DFT results

Crystal, Space group, System, Method, Remark, Result
m-HfO2, -, "sulfur at the oxygen position paired with strontium at the hafnium position, charge -2, on the O site with 3 Hf at 2.04 to 2.14 Å, atom: S with 4 Hf at 2.39 to 3.17 Å, 7 O at 2.64 to 2.98 Å and 1 Sr at 2.77 Å, part of the defect", r²SCAN ΔSCF, "such values missed their lab check, which had only other elements", S 2p binding energy minus that of sulfur substituting for oxygen in charge state 0 -0.61 eV; initial-state contribution to the S 2p core-level shift relative to substitutional S on the O site in charge state 0 -0.59 eV; final-state screening term in ΔEB(S 2p) relative to S_O(q = 0) -0.02 eV
β-Ga2O3, C2/m, "Be on Ga's site next to S on O's site, charge +1, on the Ga site with 4 O at 1.84 to 1.87 Å and the O site with 3 Ga at 1.84 to 1.94 Å, atom: S with 1 O at 1.71 Å, 1 Be at 2.14 Å and 2 Ga at 2.34 to 2.61 Å, part of the defect", HSE06 ΔSCF on r²SCAN geometries, "such values missed their lab check, which had only other elements", S 2p binding energy minus that of sulfur substituting for oxygen in charge state 0 2.30 eV